DFT results

CrPO5 (Cc), neutral P-on-Cr antisite, 28-atom cell
functional: r2SCAN meta-GGA
largest shift of a host atom: 0.281 Å

tetragonal Mg₃HfNi₄(110) surface (P4/mmm), film thickness 6.5 Å
functional: HSE06 hybrid DFT
remark: doubtful: it includes the strain energy of another functional's geometry
surface energy: 1.37 J/m²

monoclinic ZrTa₈Nb₂(001) surface (C2/m), film thickness 14.3 Å
functional: PET-MAD-S 1.6 (machine-learned potential)
surface energy: 2.72 J/m²

K2MgH4 (I4/mmm)
functional: BEEF-vdW
calculated band gap: 3.71 eV

hexagonal Ti₃Rh₂In₃ (P6̄2m), substitutional niobium impurity at the titanium site, 1-in-9 replacement
functional: vdW-DF-cx
density of states within about 0.4 eV of the Fermi level: 0.689 states/eV per atom

monoclinic VSnS₂Se₂ (Cm), substitutional nitrogen impurity at the selenium site (next to 1 Sn and 2 V), 1-in-12 replacement
functional: HSEsol
net spin moment of the cell: 5.266 μB
largest spin moment on one atom: 1.443 μB

tetragonal BaLa₃Ag₄ (P4/mmm)
functional: r2SCAN meta-GGA
lattice constant a: 5.497 Å
lattice constant c: 7.689 Å

Ba2Y2Ge2O (I4/mmm)
functional: r2SCAN meta-GGA
volume: 27.6 Å³ per atom

triclinic AuSiAs (P1), substitutional phosphorus impurity at the silicon site (site 2 of 2), 1-in-12 replacement
functional: r2SCAN meta-GGA
lattice constant a: 4.806 Å
lattice constant b: 4.836 Å
lattice constant c: 6.237 Å
mean distance from the doped site to its 4 nearest neighbours: 2.376 Å
change in volume per atom: -0.214 %

ZrFe3B2 (P6/mmm), S substituting for B, 1 in 12
functional: GGA-PBEsol
lattice constant a: 4.848 Å
lattice constant c: 3.064 Å
mean distance from the doped site to its 6 nearest neighbours: 2.149 Å
change in volume per atom: 1.294 %

tetragonal NiAu₂Zn(110) surface (P4mm), film thickness 6.0 Å
functional: r2SCAN meta-GGA
surface energy: 1.24 J/m²

hexagonal Nb₂Cu₃Al(101̄0) surface (P6₃/mmc), film thickness 4.3 Å
functional: PBEsol+DMFT
calculated band gap: 0.00 eV

hexagonal CrIr₂(101̄0) surface (P6̄2m), film thickness 6.2 Å
functional: TM
remark: doubtful: it includes the strain energy of another functional's geometry
surface energy: 3.11 J/m²

orthorhombic Cu₂SiS₂Se(010) surface (Imm2), film thickness 16.5 Å
functional: mBEEF
electron affinity: 4.11 eV

hexagonal SrAu₃Ag₂ (P6/mmm), substitutional copper impurity at the gold site, 1-in-18 replacement
functional: PET-OMAD-S (machine-learned potential)
substitution energy: 0.37 eV

La3ScO6 (Cmc21), H substituting for O (site 1 of 4), 1 in 24
functional: r2SCAN meta-GGA
net spin moment of the cell: 1 μB
largest spin moment on one atom: 0.103 μB

rhombohedral CuInSn (R3̄m), neutral interstitial hydrogen, 24 atoms per supercell
functional: GGA-PBEsol
density of states within about 0.4 eV of the Fermi level: 0.343 states/eV per atom

trigonal KNiIrCl₆ (P312), neutral interstitial copper, 27 atoms per supercell
functional: HSE06 hybrid DFT
calculated widest gap near the Fermi level: 0.746 eV
calculated gap between filled and empty levels: 0.359 eV
net spin moment of the cell: 5 μB
largest spin moment on one atom: 1.651 μB

NiBi₂F₈, neutral vacant bismuth site in a sheet, 33 atoms per supercell
functional: BEEF-vdW
remark: doubtful
electron affinity: 8.05 eV

monoclinic La₈Pd₂Se₂SO₃ (C2/m)
functional: GGA-PBEsol
volume: 22.5 Å³ per atom

monoclinic FeCo₃Ni₂ (C2/m)
functional: PET-OMat-S (machine-learned potential)
volume: 11.0 Å³ per atom

monoclinic ZrNbSe₂Te₂ (P2/m), substitutional bismuth impurity at the tellurium site, 1-in-8 replacement
functional: mBEEF
density of states within about 0.4 eV of the Fermi level: 0.526 states/eV per atom

monoclinic Y₄SbBi₃ (P2/c), neutral vacant yttrium site (next to 4 Bi and 2 Sb), 32-atom cell, μi = μi(pure element)
functional: GGA-PBEsol
defect formation energy: 4.22 eV

rhombohedral CaAu₂Al (R3̄m), substitutional zirconium impurity at the calcium site, 1-in-8 replacement
functional: HSE06 hybrid DFT
density of states within about 0.4 eV of the Fermi level: 0.360 states/eV per atom